First-principles data

With r2SCAN meta-GGA, we obtain for orthorhombic EuAg₂SnS₄ (#23) a conduction-band effective mass of 0.31 m_e. With r2SCAN meta-GGA, we obtain for monoclinic Lu₅Ru₂O₁₂ (#12) a conduction-band effective mass of 11.00 m_e. Calculations on α-sodium carbonate with r2SCAN meta-GGA yield a conduction-band effective mass of 0.61 m_e. Calculations on orthorhombic YBO₂Se (#36) with r2SCAN meta-GGA yield a conduction-band effective mass of 1.30 m_e. With r2SCAN meta-GGA, we obtain for triclinic Ca₂N₂Se (#2) a conduction-band effective mass of 0.96 m_e. With r2SCAN meta-GGA, we obtain for orthorhombic KY₂AgS₄ (#63) a conduction-band effective mass of 0.82 m_e. Calculations on triclinic V₄Si₄O₁₃ (#2) with r²SCAN+U yield a conduction-band effective mass of 47.00 m_e. Calculations on monoclinic TbAc₂InO₆ (#14) with r2SCAN meta-GGA yield a conduction-band effective mass of 0.37 m_e. Calculations on trigonal BaSrCaMgSi₂O₈ (#156) with r2SCAN meta-GGA yield a conduction-band effective mass of 0.45 m_e. Calculations on trigonal RbKSeO₃ (#164) with r2SCAN meta-GGA yield a conduction-band effective mass of 1.60 m_e. With r2SCAN meta-GGA, we obtain for rhombohedral KYO₂ (#166) a conduction-band effective mass of 0.70 m_e. With r2SCAN meta-GGA, we obtain for K2Zn(SeO3)2 (R-3m) a conduction-band effective mass of 0.83 m_e. With r²SCAN+rVV10, we obtain for monoclinic C₈H₂₄N₇Ta (#12) a conduction-band effective mass of 38.00 m_e. Calculations on rhombohedral BiScF₆ (#148) with r2SCAN meta-GGA yield a conduction-band effective mass of 1.10 m_e. Calculations on Na3PaNp2N6 (C2/m) with r2SCAN meta-GGA yield a conduction-band effective mass of 5.10 m_e. Calculations on rhombohedral K₂SrHgCl₆ (#146) with r²SCAN+rVV10 yield a conduction-band effective mass of 0.84 m_e. With r²SCAN+rVV10, we obtain for tetragonal Ca₂CuO₂Br₂ (#139) a conduction-band effective mass of 1.20 m_e. With r2SCAN meta-GGA, we obtain for monoclinic zinc hydrogen sulfate (#14) a conduction-band effective mass of 0.56 m_e. With r²SCAN+rVV10, we obtain for orthorhombic CsTlAg₂I₄ (#23) a conduction-band effective mass of 1.80 m_e. Calculations on Rb2GaAlS4 (Fddd) with r²SCAN+rVV10 yield a conduction-band effective mass of 0.45 m_e. Calculations on monoclinic RbTi₂Cl₇ (#11) with r²SCAN+U+rVV10 yield a conduction-band effective mass of 15.00 m_e. Calculations on orthorhombic iron(III) tellurite (#62) with r²SCAN+U yield a conduction-band effective mass of 4.80 m_e. With r2SCAN meta-GGA, we obtain for monoclinic PmCuMgSe₃ (#11) a conduction-band effective mass of 0.45 m_e. With r2SCAN meta-GGA, we obtain for monoclinic Cs₂Cd₂O₃ (#14) a conduction-band effective mass of 0.24 m_e. With r²SCAN+U, we obtain for monoclinic Na₂CrCl₄ (#14) a conduction-band effective mass of 4.00 m_e. Calculations on tetragonal cadmium indium selenide (#121) with r²SCAN+rVV10 yield a conduction-band effective mass of 0.14 m_e. When CdIn2Se4 (phase not stated) is measured, the electron mass is 0.15 m_e. Calculations on triclinic C₆H₁₂MgO₁₄P₂ (#2) with r²SCAN+rVV10 yield a conduction-band effective mass of 4.00 m_e. Calculations on Ca3CrTa3N8 (R-3m) with r2SCAN meta-GGA yield a conduction-band effective mass of 0.39 m_e. Calculations on orthorhombic Cs₂Se₂ (#55) with r²SCAN+rVV10 yield a conduction-band effective mass of 1.30 m_e. Calculations on tetragonal NaTlF₄ (#123) with r2SCAN meta-GGA yield a conduction-band effective mass of 0.50 m_e. With r2SCAN meta-GGA, we obtain for trigonal BaBe₂(AsO₄)₂ (#164) a conduction-band effective mass of 0.54 m_e. With r²SCAN+rVV10, we obtain for tetragonal RbNdSe₄ (#125) a conduction-band effective mass of 0.50 m_e.